Calculated properties

Calculations on SnHf3O8 [P2] with LDA yield a calculated widest gap near the Fermi level of 3.678 eV and a calculated gap between filled and empty levels of 3.678 eV. With HSE06, we obtain for AgMgRbTe2 [I-4m2] a lattice constant a of 4.568 Å, a lattice constant c of 15.62 Å, a density of 4.817 g/cm³, a mean distance to the nearest neighbour of 3.068 Å and a shortest distance between two atoms of 2.860 Å. Calculations on the NiSeO3(100) surface [Pnma] (8.8 Å thick film) with GGA-PBEsol (remark: not the ground state) yield a largest spin moment on one atom of 1.588 μB. With GGA-PBEsol, we obtain for a neutral Pb monovacancy (next to 2 Se and 4 Te) in Pb4SeTe3 [Cmmm] (32-atom cell, chemical potentials of the pure elements) a defect formation energy of 2.1 eV. Calculations on the Sn4CdTe5(110) surface [I4] (13.9 Å thick film) with HSE06 yield a calculated smallest direct gap of 0.952 eV. With HSE06, we obtain for Cu substituting for Pd (site 5 of 7) in Pd13Ag3 [Amm2] (1 in 26) a density of states within about 0.4 eV of the Fermi level of 0.931 states/eV per atom. Calculations on the (110) surface of YAuAgAl [F-43m] (9.5 Å film) with TASK yield a work function of 3.2 eV. With GGA-PBEsol, we obtain for Cu2GaBSe2S2 [Ama2] an energy of formation of -0.3 eV/atom. With LDA, we obtain for a (101) thin film of Bi2PdLa (thickness t ≈ 8 Å (ordered-cell indices)) a density of states within about 0.2 eV of the Fermi level of 0.707 states/eV per atom. With r2SCAN+SOC, we obtain for the InAg(10-10) surface [P6/mmm] (8.2 Å thick film) (remark: doubtful) a work function of 4.1 eV. With HSE06, we obtain for the Al5TaTi4(101) surface [P4/mmm] (8.3 Å thick film) a density of states within about 0.2 eV of the Fermi level of 0.532 states/eV per atom. With vdW-DF-C09, we obtain for neutral antisite Te on the Cd sublattice (next to 1 S and 3 Te) in Zn2Cd2STe3 [Pm] (32-atom cell, chemical potentials of the pure elements) (remark: doubtful: it includes the strain energy of another functional's geometry) a defect formation energy of 2.5 eV.